Calculated properties

compound & symmetry & case & theory & remark & E$_{form}$ [eV] \\
\hline
IrNaS$_2$ & P$\bar{3}$m1 & neutral Li interstitial, 36-atom cell, from the pure elements & LDA & doubtful: it includes the strain energy of another functional's geometry & 0.4 \\
MgRhGa & P31m & neutral Rh vacancy (next to 6 Ga and 3 Mg), 27-atom cell, from the pure elements & BLYP & doubtful: it includes the strain energy of another functional's geometry & 1.2 \\
VNb$_2$Hf$_2$C$_5$ & R$\bar{3}$m & neutral vanadium-site vacancy, 40-atom cell, from the pure elements & PBEsol & - & 5.2 \\
TiHf$_2$Si$_2$ & P4/mbm & neutral Ti antisite on the Hf site, 30-atom cell, from the pure elements & vdW-DF2 & doubtful: it includes the strain energy of another functional's geometry & 0.0 \\
V$_2$Nb & Fd$\bar{3}$m & neutral Nb antisite on the vanadium site, 24-atom cell, Nb-rich & r²SCAN+SOC & - & 0.3 \\
Pt$_8$Hf & I4/mmm & neutral O interstitial, 27-atom cell, Pt-rich & PBEsol & doubtful & 1.7 \\
Sc$_6$SiAs$_2$Se$_3$ & C2/m & neutral As-site vacancy, 36-atom cell, from the pure elements & r²SCAN & - & 3.9 \\
NiRu$_3$La$_2$ & R$\bar{3}$m & neutral Ni-site vacancy, 24-atom cell, from the pure elements & PBEsol & - & 1.7 \\
SnPbSe$_2$ & - & neutral Se antisite on the Pb site in a sheet, 36-atom cell, from the pure elements & r²SCAN+rVV10 & - & 1.6 \\
ZnCa$_2$O$_3$ & Immm & neutral O-site vacancy (site 1 of 2), 30-atom cell, from the pure elements & HSE06 & - & 5.7 \\
Al$_2$Ga$_2$SrBa & P4mm & neutral H interstitial, 24-atom cell, from the pure elements & HSE06 & doubtful: it includes the strain energy of another functional's geometry & -0.4 \\
trigonal CaYCu$_{2}$Ge$_{2}$ & P$\bar{3}$m1 & neutral vacancy on the copper sublattice, 24-atom supercell, elemental reference states & r²SCAN+SOC & doubtful: it includes the strain energy of another functional's geometry & 1.0 \\
KMnCl3 & P21/m & neutral F interstitial, 30-atom cell, from the pure elements & PBEsol & not the ground state & -2.7 \\
Ca5Mg4Al & P4/mmm & neutral Ca-on-Al antisite, 40-atom cell, from the pure elements & LDA & doubtful: it includes the strain energy of another functional's geometry & 0.4 \\
AlGa$_2$In$_5$N$_8$ & P3m1 & neutral Ga-site vacancy (site 2 of 2), 48-atom cell, from the pure elements & r²SCAN+D3(BJ) & - & 6.9 \\
ZnCa$_2$SrN & P4/mmm & neutral Zn-site vacancy, 30-atom cell, from the pure elements & r²SCAN+SOC & - & 0.4 \\
HfZr2PtTe8 & P3m1 & neutral Zr vacancy (site 2 of 2), 36-atom cell, from the pure elements & PET-MAD-S 1.6 (machine-learned potential) & doubtful: it includes the strain energy of another functional's geometry & 5.5 \\
Zn$_4$Cd$_2$S$_5$Se & Cm & neutral Cd-site vacancy (next to 2 S and 2 Se), 36-atom cell, from the pure elements & MACE-MPA-0 (machine-learned potential) & - & 2.2 \\
Al$_2$HfSc$_9$ & P4/mmm & neutral Sc-site vacancy (site 1 of 4), 24-atom cell, from the pure elements & PBEsol & - & 2.5 \\
Bi$_5$SbSe$_2$Te$_7$ & P1 & neutral native Bi interstitial, 30-atom cell, from the pure elements & PET-OMat-S+D3(BJ) (machine-learned potential) & - & 2.2 \\
ZnCaBaSe$_3$ & Cmcm & neutral Se-site vacancy (6-fold site), 36-atom cell, from the pure elements & r²SCAN & - & 4.0 \\
ScHfTaO6 & P42nm & neutral Sc vacancy, 36-atom cell, from the pure elements & PBEsol & doubtful & 14.2 \\
LaPdSn & P31m & neutral Pd vacancy (next to 3 La and 6 Sn), 27-atom cell, from the pure elements & HSE06 & doubtful: it includes the strain energy of another functional's geometry & 2.4 \\
InAl4P2As3 & Cm & neutral P vacancy (next to 2 Al and 2 In), 30-atom cell, from the pure elements & PET-OMat-S+D3(BJ) (machine-learned potential) & - & 2.8 \\
AlGa$_4$As$_2$Sb$_3$ & Cm & neutral Sb-site vacancy (next to 4 Ga), 30-atom cell, from the pure elements & r²SCAN+D3(BJ) & doubtful: it includes the strain energy of another functional's geometry & 3.4 \\
Ca3InO & Pm-3m & neutral O vacancy, 35-atom cell, from the pure elements & r²SCAN & - & 6.7 \\
AlAu$_6$La$_2$ & P$\bar{3}$m1 & neutral H interstitial, 27-atom cell, from the pure elements & SevenNet-0 (machine-learned potential) & - & 1.1 \\
ordered Si$_{0.5}$Ge$_{0.25}$Sn$_{0.25}$ & P$\bar{3}$m1 & neutral Si-site vacancy (next to 1 Ge and 3 Sn), 32-atom cell, from the pure elements & PET-OMat-S (machine-learned potential) & - & 1.3 \\
LaZnAl & Pnma & neutral Al-on-Zn antisite, 24-atom cell, from the pure elements & r²SCAN & - & 0.1 \\
Zr$_3$Li & I4/mmm & neutral Li-site vacancy, 32-atom cell, Zr-rich & PBEsol & - & 2.3 \\
Sc4Zn3Al & R-3m & neutral Zn-on-Sc antisite (8-fold site), 32-atom cell, from the pure elements & r²SCAN & - & 1.0 \\
SnPbSTe & P$\bar{1}$ & neutral S antisite on the Sn site, 32-atom cell, from the pure elements & HSE06 & doubtful: it includes the strain energy of another functional's geometry & 1.5 \\